{"compound": "amorphous HfO2 with 6.7 OH per nm²", "system": "Cl atom (bonded to Nb, and to Hf of the surface) of intact adsorbed NbCl5, coverage 0.84 per nm²", "method": "HSE06 ΔSCF on r2SCAN+rVV10 geometries", "remark": "not checked against measurements; one small patch, and a learned potential made the glass; a bond of the surface opens", "core-level Cl 2p3/2 binding-energy shift (relative to Cl bonded to Nb in gaseous NbCl5, a mean over 5 such atoms) [eV]": -2.64}
{"compound": "bare monoclinic ZrO2(-111)", "system": "Cl atom (bonded to Ta; Cl-Ta 2.32 Å) of intact adsorbed TaCl5, coverage 0.75 per nm²", "method": "HSE06 ΔSCF on r2SCAN+rVV10 geometries", "remark": "not checked against measurements", "core-level Cl 2p3/2 binding-energy shift (relative to Cl bonded to Ta in gaseous TaCl5, a mean over 5 such atoms) [eV]": -2.31}
{"compound": "clean NiSi(010) (Pnma setting, b the shortest axis)", "system": "Cl atom (in Cl3Ta; bonded to Ta) of reacted TaCl5 (split into Cl3Ta (on Ni and Si) and 2 × Cl (on Si)), coverage = 0.89/nm2", "method": "RPBE ΔSCF on r2SCAN+rVV10 geometries", "remark": "not checked against measurements; the thin slab distorts; the surface is metastable, as it has a lower form; other products may be lower", "core-level Cl 2p3/2 binding-energy shift (relative to Cl bonded to Ta in gaseous TaCl5, a mean over 5 such atoms, after adding the adsorbate-free surface's work function) [eV]": -2.53}
{"compound": "hydroxylated β-Ga2O3(010), with 5.8 terminal OH and 5.8 bridging OH per nm²", "system": "Cl atom (in Cl5Si2; bonded to Si; accepting an H bond from O) of the adsorbed product of the step O-H* + Si2Cl6 → O-Si(SiCl3)Cl2* + HCl (SiCl3 = trichlorosilyl), coverage 0.73 per nm²", "method": "r2SCAN ΔSCF on r2SCAN+rVV10 geometries", "remark": "not checked against measurements; the product may have lower forms", "core-level Cl 2p3/2 binding-energy shift (relative to Cl bonded to Si in gaseous Si2Cl6) [eV]": -3.11, "initial-state part of the Cl 2p3/2 shift (relative to Cl bonded to Si in gaseous Si2Cl6) [eV]": -1.85, "final-state (screening) part of the Cl 2p3/2 shift (relative to Cl bonded to Si in gaseous Si2Cl6) [eV]": -1.26}
{"compound": "clean (100) surface of germanium with p(2×2) ordering of buckled dimers", "system": "Cl atom (in Cl3Ti; bonded to Ti, and to Ge of the surface) of the adsorbed product of the step TiCl4 → TiCl3* + Cl*, coverage = 0.78/nm2", "method": "r2SCAN ΔSCF on r2SCAN+rVV10 geometries", "remark": "not checked against measurements; the product may have lower forms", "core-level Cl 2p3/2 binding-energy shift (relative to Cl bonded to Ti in gaseous TiCl4) [eV]": -2.00, "initial-state part of the Cl 2p3/2 shift (relative to Cl bonded to Ti in gaseous TiCl4) [eV]": 0.14, "final-state (screening) part of the Cl 2p3/2 shift (relative to Cl bonded to Ti in gaseous TiCl4) [eV]": -2.14}
{"compound": "(101̄0)-oriented AlN whose outermost Al atoms each carry one OH and whose outermost N atoms each carry one H", "system": "Cl atom (bonded to Mo; one of 2 alike) of intact adsorbed MoO2Cl2, coverage = 1.08/nm2", "method": "HSE06 ΔSCF on r2SCAN+rVV10 geometries", "remark": "not checked against measurements; the surface is metastable, as it has a lower form", "core-level Cl 2p3/2 binding-energy shift (relative to Cl bonded to Mo in gaseous MoO2Cl2) [eV]": -3.11}
{"compound": "hydroxylated hexagonal La2O3(0001), with 10.0 OH per nm²", "system": "Cl atom (in Cl5Si2; bonded to Si) of the adsorbed product of the step O-H* + Si2Cl6 → O-Si(SiCl3)Cl2* + HCl (SiCl3 = trichlorosilyl), coverage 0.83 per nm²", "method": "r2SCAN ΔSCF on r2SCAN+rVV10 geometries", "remark": "not checked against measurements; one of several forms of this termination; the surface is metastable, as it has a lower form; the product may have lower forms; a little less sure, as it converged slowly", "core-level Cl 2p3/2 binding-energy shift (relative to Cl bonded to Si in gaseous Si2Cl6) [eV]": -4.58, "final-state (screening) part of the Cl 2p3/2 shift (relative to Cl bonded to Si in gaseous Si2Cl6) [eV]": -1.11}
{"compound": "gaseous chlorine trifluoride (ClF3)", "system": "Cl atom (bonded to 3 F), isolated molecule", "method": "all-electron r2SCAN ΔSCF on r2SCAN+rVV10 geometries", "core-level Cl 2p3/2 binding-energy shift (relative to Cl bonded to H in gaseous HCl) [eV]": 5.20}